Calculated properties

Crystal; Space group; Case; Functional; Remark; Result
OH on the fluorinated (0001) surface of wurtzite ZnO, bridging F density 5.6 nm⁻²; -; coverage 0.92 per nm², intact; r2SCAN+rVV10; "the program warned about an electronic state; a self-trapped state could be lower; the gap nearly closes, so it's sensitive to the cell and method; the slab has an unscreened polarization field"; "d_min(O_ads-Zn_surf) 2.09 Å; largest adsorption-induced change in O-H bond length -0.011 Å"
gaseous SeO2F2; -; name: difluorodioxoselenium; G0W0@ωB97X-D3(BJ)//ωB97X-D3(BJ); not checked against measurements; "EB of occupied level 8 (numbered from the HOMO, degenerate levels grouped) 20.2 eV; EB of occupied level 9 (numbered from the HOMO, degenerate levels grouped) 23.6 eV; EB of occupied level 10 (numbered from the HOMO, degenerate levels grouped) 32.1 eV; EB of occupied level 11 (numbered from the HOMO, degenerate levels grouped) 33.9 eV; EB of occupied level 12 (numbered from the HOMO, degenerate levels grouped) 39.0 eV; EB of occupied level 13 (numbered from the HOMO, degenerate levels grouped) 40.2 eV"
amorphous In-Zn mixed oxide with a molar In-to-Zn ratio of 1:2; -; "H atom (neighbours Zn at 1.73 Å (which has 3 O), In at 1.82 Å (3 O); nearest O at 2.58 and 2.64 Å) at an O vacancy with two H 4.3 Å away (charge 0; as two H on metals; the missing O was bonded to 4 In; the metals nearest to the vacant site are In at 2.2 Å, In at 2.7 Å, In at 2.7 Å, In at 2.9 Å and Zn at 3.0 Å)"; LAK on r2SCAN geometries; "such values missed their lab check, which had only other elements; a learned potential made the glass; includes a lasting rearrangement of the glass"; "²H quadrupole coupling constant C_Q 0.053 MHz; asymmetry parameter η of the electric field gradient tensor 0.63"
amorphous In-Ga mixed oxide with a molar In-to-Ga ratio of 1:5; -; "O atom (bonded to 1 In and 2 Ga; 3.79 Å from the defect) at an O vacancy (charge 0; the missing O was bonded to 1 In and 2 Ga; nearest metals Ga at 1.3 Å, Ga at 1.8 Å, In at 2.4 Å, Ga at 3.3 Å and Ga at 3.6 Å)"; LAK on r2SCAN geometries; "such values missed their lab check; a learned potential made the glass"; nuclear quadrupole coupling constant C_Q of ¹⁷O 5.35 MHz
monoclinic HfO₂; No. 14; Ti(Hf)–F(O) complex, charge 0, spin 1/2, on the O site with 3 Hf at a mean 2.08 Å, about C1 symmetry, nucleus: Hf with 7 O at 2.04 to 2.25 Å, 3.32 Å from the atom with the most spin; HSE06; -; spin density integrated over the atom's Voronoi cell 0.001 electrons
SiH₃SiH₂/TaSi₂(101̄2) (Si-terminated, Si precoverage 11.8 nm⁻²); -; 1.53 nm² cell; optB88-vdW//rev-vdW-DF2; the same calculation in rev-vdW-DF2 missed its lab check on clean surfaces; energy of formation from SiH₄(g) and H₂(g) -0.99 eV
V_O in amorphous In-Nb-O (In:Nb = 5:1 at. ratio); -; -; HSE06; "a learned potential made the glass; not checked against measurements; only 5 of 12 sites gave a value; in r2SCAN it would probably ionise first at most sites; a larger cell would probably lower r2SCAN's barrier at most sites"; SD over sites of the lowest one-hop vacancy diffusion barrier, charge state 0 0.33 eV
freestanding (110)-oriented rutile TiO₂ (P42/mnm) film 6 cation layers thick; -; 2×1 cell, bare, doped with 1 Ta for Ti and 1 N for O per 38 Å² cell, dopants in the middle layers; LDA on r2SCAN+rVV10 geometries; not checked against measurements; "solution energy (taking up monoclinic TaON and giving off rutile TiO2) 0.673 eV per Ta; magnitude of the doping-induced change in the vacuum-level step 0.13 eV"
Ga–N bond cleavage in GaCl₂(H₂O)-NHGa(OH)₂(H₂O) (a cluster model of GaN) by HF together with H₃O⁺ in aqueous solution; -; 3 further explicit waters, etchant at 1 mol/L, its parts already together, a path on which the metal first binds the new group; LC-ωPBE-D3(BJ)/SMD//B3LYP-D4; "this method missed its lab check; includes the metal's uptake of water; the metal may hold too few waters; forms with a further bridge, which can be much lower, were left out"; "complexation free energy at 25 °C (reactant complex minus separated reactants) -33.0 kJ/mol; Gibbs free energy of the first transition state (Ga-F bond formation) relative to the separated reactants at 25 °C -14.5 kJ/mol; ΔG(INT) relative to isolated reactants (bond unbroken, new metal-bound group other than H₂O, T = 25 °C) -35.3 kJ/mol; Gibbs free energy change ΔG on going from the separated reactants to the second TS (Ga–N scission) at 25 °C 34.6 kJ/mol; relative free energy of the product complex (PC) at 25 °C, with the sum of the isolated reactants set to zero -57.2 kJ/mol"
atomic H adsorbed on Si-terminated tetragonal WSi2(112) precovered with 12.1 F per nm²; -; 1.24 nm² cell; r2SCAN+rVV10//rev-vdW-DF2; "the same calculation in rev-vdW-DF2 missed its lab check on clean surfaces; the surface itself rearranges; the layer has a lower arrangement that the search missed; the search may have missed a lower arrangement of the layer; may include a further rebuilding of the surface"; "formation energy with H₂(g) as the reference state -0.55 eV; ΔΔE_ads vs. clean surface (positive = weaker binding) 0.13 eV"
Si(OSiH₃)₂(NH₂)-NHSiH₃ + H₂PO₄⁻ reaction in water (Si–N cleavage, silicon oxynitride cluster model); -; 3 further explicit waters, etchant at 1 mol/L, associative path; LC-ωPBE-D3(BJ)/SMD//B3LYP-D4; "this method missed its lab check; no saddle was found, so a constrained structure stands in for it"; Gibbs free energy of the first transition state (Si-O bond formation) relative to the separated reactants at 25 °C 39.6 kJ/mol
hexagonal TaB₂; No. 191; Mn(Ta) defect; RPBE on r2SCAN geometries; not checked against measurements; dissolution energy of Mn with elemental bulk Mn and Ta as reference states 0.83 eV
cubic Sc₂O₃; -; Va(O)–Al(Sc) complex, charge 0, on the Sc site with 6 O at 2.12 Å; r2SCAN; the vacancy's electrons may be shared out unevenly; "Bader atomic charge at a single O site (distance to defect centre: 3.2 Å) -1.40 e; Bader atomic charge at a single O site (distance to defect centre: 3.3 Å) -1.40 e; Bader atomic charge at a single Sc site (distance to defect centre: 3.4 Å) 2.07 e; average partial charge from Bader analysis of 2 oxygen atoms 3.5 Å away from the defect center -1.40 e; Bader atomic charge at a single Sc site (distance to defect centre: 3.9 Å) 2.07 e; average partial charge from Bader analysis of 3 scandium atoms 4.0 Å away from the defect center 2.07 e"
amorphous Si2N2O with 1.7 NH2, 3.4 OH and 3.4 NH per nm²; -; "O atom (in HO2; bonded to O, and to Si of the surface) of the adsorbed product of the step NH2* + H2O2 → OOH* + NH3, coverage 0.85 per nm²"; r2SCAN ΔSCF on r2SCAN+rVV10 geometries; "not checked against measurements; one small patch, and a learned potential made the glass; the surface is metastable, as it has a lower form; the product may have lower forms; less sure, as electrons probably drifted into a level that the hole pulls down"; "ΔBE(O 1s) vs. O bonded to H and O in H₂O₂(g) -2.56 eV; ΔEFS(O 1s) relative to O bonded to H and O in gas-phase H₂O₂ -2.15 eV"
ZnO:Ta (P63mc, [Ta] = 2.6×10²¹ cm⁻³, 6.25% of Zn sites); -; periodic array of neutral dopants, at the undoped r2SCAN lattice, site symmetry 1, no spin-orbit coupling; LAK on r2SCAN geometries; "not checked against measurements; the host is distorted throughout the cell; another form is close in energy, and other methods may prefer it; its carriers are neither clearly free nor bound"; "shift of the valence band maximum on doping, referenced to the host atomic cores -0.047 eV; Bloch character retained by the valence band edge 52 %; tantalum character of the valence band edge 0.1 %"
amorphous Ga-Zn mixed oxide with a molar Ga-to-Zn ratio of 5:1; -; "O atom (bonded to 3 Ga; 3.19 Å from the defect) at interstitial H (charge -1; as a hydroxyl; nearest metals Ga at 2.4 Å, Ga at 2.5 Å, Ga at 2.9 Å, Ga at 3.0 Å and Ga at 3.2 Å)"; r2SCAN; "not checked against measurements; a learned potential made the glass; metals trap two of the electrons; includes a lasting rearrangement of the glass; without the cell's charged background, about 0.2 eV higher per unit of positive charge; with the core hole its sign may differ"; "initial-state oxygen 1s core-electron binding energy minus its mean value in the film without defects 0.02 eV; O 1s binding energy shift in the initial-state approximation, relative to the same atom without the defect -0.11 eV"
bixbyite In₂O₃; -; Zn(In) defect, C2-symmetric In site, neutral, 1 unpaired electron; HSE06 (partly with r2SCAN force constants) + T-matrix; "not checked against measurements; leaves out scattering by the defect's spin or reorientation; the change in the bonds probably reaches beyond the atoms calculated"; lowest phonon scattering resonance frequency (sharp or broad) from phase-shift analysis 3.0 THz
(101) face of alpha-cristobalite SiO₂ carrying 4.9 hydroxyls per square nanometre as single silanols; -; "Si atom (in a molecule with no bond to the surface; bonded to H, 2 O and C) of intact adsorbed SiHMe(OEt)2, coverage 0.61 per nm²"; r2SCAN on r2SCAN+rVV10 geometries; -; "ground-state q_Bader(Si) 2.96 e; Si Bader charge (core-hole state, incl. hole charge) 2.55 e; extra electrons in the adsorbate's Bader volumes with the core hole relative to the ground state (overestimate of charge transfer) 0.06"
bare Ru(0001) slab; -; "surface Ru atom (bonded to 9 Ru, and to Hf of the adsorbate; level with the adsorbate-free surface's top heavy atom) beside intact adsorbed HfCp2Cl2, coverage 0.99 per nm²"; r2SCAN on r2SCAN+rVV10 geometries; partly dissociated, with a bond stretched by over 18%; ground-state q_Bader(Ru) -0.36 e
amorphous SiO₂ on an amorphous InGaZnO₄ substrate; -; "added N atom (bonded to 1 Si at 1.70 Å, 2 Zn at 1.95 to 2.20 Å and 1 In at 2.13 Å; 0.3 Å into the amorphous InGaZnO4 from the interface) at an O vacancy with 2 N in place of 2 O beside it (charge 0; 1.0 Å into the amorphous InGaZnO4 from the interface) in a stack"; r2SCAN ΔSCF on HSE06 geometries; "atoms' shifts narrowly missed their lab check; one small model of the interface; includes a wider rearrangement of the stack"; XPS binding energy of N 1s from the valence-band edge of amorphous InGaZnO₄, with single-line calibration to experiment 394.45 eV
ZnSe; -; Ti(Zn) defect, net spin 0 μB at charge +2 and 1 μB at charge +1; DD-r2SCAN; such barriers missed their lab check, and real ones can be far lower; "height of the crossing point above the initial-state minimum in the configuration coordinate diagram, electron capture at q = +2 2.34 eV; ΔEb for e⁻ capture (Marcus), initial charge state +2 2.36 eV; classical h⁺ capture barrier (CCD curve crossing, q_initial = +1) 0.00 eV; Marcus barrier for hole capture in charge state +1 0.00 eV"
tungstenite (WS₂); No. 194; Mo(W)–C(S) complex, 2H polytype, at the measured lattice, charge 0, atom: W with 1 C at 2.02 Å and 5 S at 2.41 to 2.43 Å, 2.0 Å from the defect; HSE06 ΔSCF on r2SCAN geometries; such values missed their lab check, which had only other elements; ΔBE(W 4f) vs. defect-free bulk -0.17 eV
wurtzite AlN; P63mc; C on N's site next to Mg on Al's site, charge -1, spin 1/2, about C3v symmetry, nucleus: C with 3 Al at 1.91 Å and 1 Mg at 2.16 Å, part of the defect and with the most spin; PBEsol on HSE06 geometries; -; "¹³C Fermi contact term a 29.1 MHz; axial component b of the carbon-13 hyperfine tensor (A∥ = a + 2b) 53.4 MHz; spin density integrated over the atom's Voronoi cell 0.612 electrons"
α-Ga2O3 (R-3c) with Ti on 3.12% of the Ga sites (1.3×10²¹ cm⁻³); -; periodic array of neutral dopants, at the undoped r2SCAN lattice, site symmetry 1; r2SCAN; "the same calculation in HSE06 missed its lab check; another form is close in energy, and other methods may prefer it; dopant states pin the Fermi level, so the carrier count is an estimate"; SOC-induced change in the optical effective mass (undoped host, rigid-band approximation, same electron concentration) 0.0 %
ZnEt2 adsorbed on amorphous Si3N4 with 4.3 F and 4.3 NH per nm²; -; coverage 0.86 per nm², intact; rev-vdW-DF2//r2SCAN+rVV10; "not checked against measurements; one small patch, and a learned potential made the glass; the surface is metastable, as it has a lower form"; E_slab+ads − E_slab − E_ads,free -0.61 eV
hexagonal La₂O₃; -; Va(O)–Y(La) complex, charge +1, spin 1/2, on the O site with 6 La at a mean 2.73 Å, about Cs symmetry, nucleus: La with 7 O at 2.35 to 2.74 Å, 7.33 Å from the atom with the most spin; PBEsol on HSE06 geometries; -; spin density integrated over the atom's Voronoi cell 0.001 electrons
the reaction Hf(HN(CH3)2)(N(CH3)2)3(NH2)* → Hf(N(CH3)2)3(NH2)* + HN(CH3)2* on Hf/N-terminated HfN(100); -; -; harmonic transition-state theory on RPBE//rev-vdW-DF2; -; "log10(kf/s⁻¹) at 200 °C 10.0; log10(kf/s⁻¹) at 300 °C 10.5; log10(kf/s⁻¹) at 400 °C 10.9; log₁₀(k_−1/s⁻¹), reverse step, per site with θ = 1 for each reacting adsorbate, T = 300 °C -0.4"
substitutional nitrogen (N_O) near the interface in an amorphous Al₂O₃-on-InGaZn₄O₇ stack, both layers amorphous; -; 2.2 Å into the amorphous InGaZn4O7 from interface 1, at a site bonded to 4 Zn, Fermi level at the VBM of amorphous InGaZn4O7, against N2 molecules and O2 molecules; r2SCAN; "one site in one model; includes a wider rearrangement of the stack; not checked against measurements"; "formation energy (q = +5) 2.69 eV; formation energy (q = +4) 2.95 eV"
reaction Ti(CH3)2Cp2(g) + SiCl4(g) → TiSi(s) + 6 C2H2(g) + 4 HCl(g); -; -; ωB97M(2) with measured sublimation enthalpies and rev-vdW-DF2's formation energy of the solid; the same calculation in ωB97M-V missed its lab check; ΔHr at 298 K 15.43 eV
non-crystalline Al₃O₃N; -; one Ne atom, at one cell's lowest site, centred 2.2 Å from the nearest atom of the undisturbed glass, closest contact Ne to O 2.36 Å; PBE0-D3(BJ) on r2SCAN+rVV10 geometries; "not checked against measurements; a learned potential made the glass"; ΔE_sol (free gas → dissolved state, negative if exothermic) 0.71 eV
dissociation of adsorbed BBr₃ into adsorbed BBr₂ and Br on W(110); -; -; harmonic transition-state theory on r2SCAN+rVV10//rev-vdW-DF2; "the same calculation in rev-vdW-DF2 missed its lab check on barriers; the saddle is mainly another motion than the bond's breaking"; log₁₀(k_−1/s⁻¹), reverse step, per site with θ = 1 for each reacting adsorbate, T = 300 °C -18.3
gas-phase dissociative ionization e⁻ + NbCl5(SMe2) → NbCl5⁺ + Me2S + 2 e⁻; -; -; B2GP-PLYP-D3(BJ)//ωB97X-D3(BJ); not checked against measurements; minimum energy thermochemically required for the reaction at 0 K 11.14 eV